Calculated properties

1. Y2HfNbSi2 (#115): GGA-PBEsol K0 103 GPa
2. SrTaIr2Al (I-4m2): GGA-PBEsol K0 138 GPa
3. Mg3CdZn2O6 (P3m1): SevenNet-l3i5 (machine-learned potential) K0 114 GPa
4. ScHfIrPd (F-43m): GGA-PBEsol K0 173 GPa
5. YPtAs (#187): GGA-PBEsol K0 122 GPa
6. LiMgZrAu (F-43m): PET-MAD-S 1.6 (machine-learned potential) K0 87 GPa
7. IrGe (#198): GGA-PBEsol K0 229 GPa
8. Mg3AlGaSe6 (#160): GGA-PBEsol K0 52 GPa
9. Ca3SbIBr2 (#123): SevenNet-0 (machine-learned potential) K0 33 GPa
10. SrMgAgBi (#216): PET-OMAD-S (machine-learned potential) K0 40 GPa
11. Ba2SeF2 (I4/mmm): GGA-PBEsol K0 47 GPa
12. RhPdAs (P4/nmm): SOGGA11 K0 149 GPa
13. Ga2Al5As4Sb3 (#160): MACE-MPA-0 (machine-learned potential) K0 61 GPa
14. In5Ga2P5As2 (#160): PET-MAD-S 1.6 (machine-learned potential) K0 64 GPa
15. Y6NbS12 (#148): GGA-PBEsol K0 70 GPa
16. Hg6S2TeSe3 (#1): GGA-PBEsol K0 52 GPa
17. AuInAg2 (#123): GGA-PBEsol K0 103 GPa
18. Zn2Sb2O7 (#12): SevenNet-0 (machine-learned potential) K0 60 GPa
19. Rb2Te5 (#12): r²SCAN K0 15 GPa
20. Y2Fe4SiGe3 (#38): GGA-PBEsol K0 145 GPa
21. Rb3KI8 (Cm): GGA-PBEsol K0 9 GPa
22. NbRuRhAl (P4mm): PET-MAD-S 1.6 (machine-learned potential) K0 195 GPa
23. BeCdHg3Te5 (#1): PET-OMat-S (machine-learned potential) K0 37 GPa
24. LuInSe2 (#38): r²SCAN K0 53 GPa